DFT results

Compound & Symmetry & System & measured & Functional & Remark & Result \\
\hline
NbGa & I41/amd & (110) surface, 7.7 Å film & - & hybrid DFT (HSE06) & - & calculated energy band gap 0.00 eV \\
RbScHgBr6 & P312, no. 149 & - & - & DFT (PBEsol) & - & calculated min. direct gap 2.039 eV \\
SnGe4Si & Pm, no. 6 & Pb_Sn (next to 3 Ge and 1 Si), 1 out of 4 & - & SCAN & - & N(E) within ~0.4 eV of EF 0.063 states/eV per atom \\
Sc3InS & Pm-3m & neutral Sc vacancy, 40-atom cell, from the pure elements & - & hybrid DFT (HSE06) & doubtful: it includes the strain energy of another functional's geometry & ΔEf 0.93 eV \\
Cs2CaI3Cl & Immm, no. 71 & - & - & WC & - & volume 44.3 A^3/atom \\
HfPo & P63/mmc, no. 194 & - & - & r2SCAN+SOC & - & N(E) within ~0.4 eV of EF 0.384 states/eV per atom \\
LaAgO & P4/nmm & - & - & MACE-MPA-0 (machine-learned potential) & without LO-TO splitting & highest-frequency Γ mode without LO–TO splitting 404 1/cm \\
Au4AgSn & - & slab model of the (010) surface, ~13 Å thick, indexed on the ordered crystal's axes & - & sX-LDA & - & workfunction 4.80 eV \\
Fe3Co & P4/nmm, no. 129 & V_Fe× (site 1 of 3), 32-atom supercell & - & r2SCAN+rVV10 & - & N(E) within ~0.4 eV of EF 0.426 states/eV per atom; degree of spin polarisation around EF -39.56 %; net magnetic moment of the simulation cell (spin only) 77.41 μ_B; largest local magnetic moment (spin contribution) 3.006 μ_B \\
ZrPd2Cu & I4/mmm, no. 139 & - & - & PET-MAD-S 1.6 (machine-learned potential) & - & formation energy from the elements -0.63 eV atom⁻¹ \\
SrCa3Zn2 & P4mm & (110) surface, 7.9 Å film & - & hybrid DFT (HSE06) & - & workfunction 2.86 eV \\
AgNCS & P21/m, no. 11 & - & AgNCS (C2/c): density = 4 g/cm³ & r2SCAN+D3(BJ) & - & ρ 3.792 g/cm^3; average nearest-neighbor distance 1.600 Å; unit-cell edge length a 4.121 Å; b-axis lattice constant 6.283 Å; c 5.930 Å; lattice angle β of the conventional cell 108.8 degrees \\
ordered In0.25Al0.75P & P-4m2, no. 115 & Ga_Al (site 1 of 2), 1 out of 12 & - & hybrid DFT (HSE06) & - & substitution energy E_sub 0.47 eV \\
MnAgAl2(110) surface & P4/mmm, no. 123 & t_film = 9.8 Å & - & MS-B86bl & - & workfunction 4.51 eV \\
In2MnNiO6(010) surface & P21/c, no. 14 & t_film = 8.0 Å & - & hybrid DFT (HSE06) & - & calculated energy band gap 2.56 eV \\
W5Mo(110) surface & P4/mmm, no. 123 & t_film = 6.7 Å & - & DFT (r2SCAN) & - & average nearest-neighbor distance 2.678 Å; vertical distance between the film's topmost and bottommost nuclei 4.393 Å; separation of the closest pair of atoms 2.657 Å \\
CaLaPd2As2(11-20) surface & P-3m1, no. 164 & t_film = 8.6 Å & - & vdW-DF3-opt1 & - & N(E) within ~0.2 eV of EF 0.741 states/eV per atom \\
ordered In0.25Al0.75As0.25Sb0.75 & Cm, no. 8 & - & - & DFT (LDA) & doubtful: it includes the strain energy of another functional's geometry & formation energy from the elements -0.21 eV atom⁻¹ \\
ScTi4Ir5(110) surface & P4/mmm, no. 123 & t_film = 8.3 Å & - & DFT (LDA) & - & workfunction 3.98 eV \\
Sc3ZrPd12 & P4/mmm, no. 123 & Ta_Sc (site 2 of 2), 1 out of 6 & - & r2SCAN+rVV10 & - & substitution energy E_sub 1.07 eV \\
Np4AsP3 & Im-3m & - & - & hybrid DFT (HSE06) & - & total magnetic moment per atom 1.93 μB/atom \\
NaCl-type plutonium monoantimonide & - & - & formation enthalpy = -150 kJ/mol (298 K) & MACE-MPA-0 (machine-learned potential) & - & formation energy from the elements -0.70 eV atom⁻¹ \\
La2Ag3InAl4 & P-4m2, no. 115 & Au_Ag (5-fold site), 1 out of 12 & - & r2SCAN+SOC & - & N(E) within ~0.4 eV of EF 0.423 states/eV per atom \\
VCr2 & I4/mmm & - & - & hybrid DFT (HSE06) & - & N(E) within ~0.2 eV of EF 0.379 states/eV per atom; average Fermi velocity 6.743 10⁵ m/s \\